DFT results

Within DFT-PBEsol, L12 Pd<sub>3</sub>Ti (Pm-3m) (uniaxial ε_[111] = +3%, ε<sub>⊥</sub> = 0) (remark: doubtful: the average over energy may be far from the value at the Fermi level itself, and can even change the other way) is found to have a DOS within ~0.2 eV of E<sub>F</sub> of 0.609 states/eV per atom and a mean Fermi speed of 1.992 10⁵ m/s.
GaTa<sub>2</sub>C MAX phase (P6<sub>3</sub>/mmc) (uniaxial ε_[1-100] = +2.4%, ε<sub>⊥</sub> = 0) was studied in WC, where its DOS within ~0.2 eV of E<sub>F</sub> equals 0.407 states/eV per atom.